With MS0, we obtain for the (010) surface of orthorhombic RbSnCl3 [Amm2, orthorhombic] (11.4-Å-thick slab) (remark: doubtful: the cells may differ in a second way, such as a distortion that only some of them made, so their differences needn't come from the stated change) an electron affinity of 2.90 eV.